1. gaseous MoCl⁻, septet, anion of: molybdenum monochloride: ωB97X-D3(BJ) (remark: a ground state's spin is unsure) Hirshfeld charge on Mo -0.47 e, Hirshfeld charge on Cl -0.53 e, Hirshfeld ρ$_s$(Mo) 5.85, Hirshfeld ρ$_s$(Cl) 0.15
2. gaseous MoCpF2, name: (cyclopentadienyl)difluoromolybdenum: ωB97X-D3(BJ) (remark: a ground state's spin is unsure) Hirshfeld charge on Mo 0.64 e, Hirshfeld charge on the Cp ligand 0.03 e, charge on each fluorine atom by Hirshfeld partitioning -0.33 e, Hirshfeld ρ$_s$(Mo) 2.53, Cp spin population (Hirshfeld) 0.22, Hirshfeld atomic spin population of each F 0.13
3. gaseous Mo(EtCp)(CO)2(NO)⁻, doublet, anion of: dicarbonyl(ethylcyclopentadienyl)(nitrosyl)molybdenum: ωB97X-D3(BJ) Hirshfeld charge on Mo 0.32 e, Hirshfeld partial charge on the C5H4Et ligand -0.35 e, Hirshfeld partial charge on each coordinated CO -0.29 e, Hirshfeld charge on the nitrosyl ligand -0.39 e, Hirshfeld ρ$_s$(Mo) -0.05, Hirshfeld spin population on the ethylcyclopentadienyl ligand 0.04
4. gaseous MoCl5(AsH3)⁺, triplet, in loosely held pieces, cation of: (arsine)pentachloromolybdenum: ωB97X-D3(BJ) Hirshfeld charge on Mo 0.62 e, least positive chlorine partial atomic charge (Hirshfeld) -0.16 e, most positive Hirshfeld charge on a single Cl atom 0.07 e, Hirshfeld ρ$_s$(Mo) 1.54, lowest Hirshfeld atomic spin density among the Cl atoms 0.00, highest Cl Hirshfeld spin population 0.12
5. gaseous MoOCl(OMe)⁺, doublet, cation of: chloro(methoxo)oxomolybdenum: ωB97X-D3(BJ) Hirshfeld charge on Mo 1.08 e, Hirshfeld charge of the monatomic O ligand on the Mo center -0.20 e, Hirshfeld charge on Cl -0.01 e, Hirshfeld fragment charge of CH3O 0.12 e, Hirshfeld ρ$_s$(Mo) 0.93, Hirshfeld spin density on the terminal O of the central Mo atom 0.00
6. gaseous MoF5(NH2), name: amidopentafluoromolybdenum: ωB97X-D3(BJ) Hirshfeld charge on Mo 1.07 e, least positive fluorine partial atomic charge (Hirshfeld) -0.24 e, most positive Hirshfeld charge on a single F atom -0.20 e, net charge on the amido ligand from Hirshfeld population analysis 0.02 e
7. gaseous Mo(NtBu)(NMe2), name: (tert-butylimido)(dimethylamido)molybdenum: ωB97X-D3(BJ) Hirshfeld charge on Mo 0.44 e, NtBu Hirshfeld charge -0.27 e, dimethylamido ligand charge (Hirshfeld) -0.16 e, Hirshfeld ρ$_s$(Mo) 2.93, Hirshfeld spin population (N$_α$ − N$_β$) of the tBuN moiety -0.02, Hirshfeld spin pop. on NMe2 0.09
8. gaseous MoMe(CO)⁻, quintet, anion of: carbonyl(methyl)molybdenum: ωB97X-D3(BJ) (remark: a ground state's spin is unsure) Hirshfeld charge on Mo 0.03 e, Hirshfeld partial charge on the methyl (Me) ligand -0.48 e, net Hirshfeld charge on coordinated CO -0.54 e, Hirshfeld ρ$_s$(Mo) 3.85, Hirshfeld spin population of the methyl group 0.11, Hirshfeld spin density on the CO ligand 0.04
9. gaseous MoCp2Br⁻, singlet, anion of: bromobis(cyclopentadienyl)molybdenum: ωB97X-D3(BJ) Hirshfeld charge on Mo 0.34 e, Hirshfeld charge per Cp ligand -0.46 e, Hirshfeld charge on Br -0.42 e
10. gaseous Mo(NtBu)(NMe2)2, name: (tert-butylimido)bis(dimethylamido)molybdenum: ωB97X-D3(BJ) (remark: a ground state's spin is unsure) Hirshfeld charge on Mo 0.42 e, NtBu Hirshfeld charge -0.20 e, sum of Hirshfeld atomic charges within each NMe2 ligand -0.11 e
11. gaseous MoCl4(OtBu)⁻, triplet, anion of: (tert-butoxo)tetrachloromolybdenum: ωB97X-D3(BJ) Hirshfeld charge on Mo 0.58 e, least positive chlorine partial atomic charge (Hirshfeld) -0.40 e, most positive Hirshfeld charge on a single Cl atom -0.29 e, Hirshfeld charge on the tert-butoxide ligand -0.25 e, Hirshfeld ρ$_s$(Mo) 1.63, lowest Hirshfeld atomic spin density among the Cl atoms 0.05
12. gaseous MoCl4(PMe3)2⁻, quartet, anion of: tetrachlorobis(trimethylphosphine)molybdenum: ωB97X-D3(BJ) Hirshfeld charge on Mo 0.30 e, least positive chlorine partial atomic charge (Hirshfeld) -0.37 e, most positive Hirshfeld charge on a single Cl atom -0.36 e, Hirshfeld charge on each trimethylphosphine ligand 0.09 e, Hirshfeld ρ$_s$(Mo) 2.40, lowest Hirshfeld atomic spin density among the Cl atoms 0.10
13. gaseous Mo(MeCp)(CO), name: carbonyl(methylcyclopentadienyl)molybdenum: ωB97X-D3(BJ) (remark: a ground state's spin is unsure) Hirshfeld charge on Mo 0.40 e, Hirshfeld charge of the methylcyclopentadienyl group -0.12 e, net Hirshfeld charge on coordinated CO -0.27 e, Hirshfeld ρ$_s$(Mo) 0.92, Hirshfeld spin population (N$_α$ − N$_β$) of the CpMe moiety 0.12, Hirshfeld spin density on the CO ligand -0.03
14. gaseous Mo(CO)(NO), name: carbonyl(nitrosyl)molybdenum: ωB97X-D3(BJ) (remark: a ground state's spin is unsure) Hirshfeld charge on Mo 0.45 e, net Hirshfeld charge on coordinated CO -0.19 e, Hirshfeld charge on the nitrosyl ligand -0.26 e, Hirshfeld ρ$_s$(Mo) 1.27, Hirshfeld spin density on the CO ligand -0.01, Hirshfeld spin population on the nitrosyl ligand -0.27
15. gaseous MoOBr⁺, triplet, cation of: bromooxomolybdenum: ωB97X-D3(BJ) Hirshfeld charge on Mo 1.13 e, Hirshfeld charge on O -0.16 e, Hirshfeld charge on Br 0.03 e, Hirshfeld ρ$_s$(Mo) 1.94, Hirshfeld ρ$_s$(O) -0.08, Hirshfeld ρ$_s$(Br) 0.15
16. gaseous MoEt⁺, quintet, rearranged, cation of: ethylmolybdenum: ωB97X-D3(BJ) Hirshfeld charge on Mo 0.85 e, Hirshfeld ρ$_s$(Mo) 3.88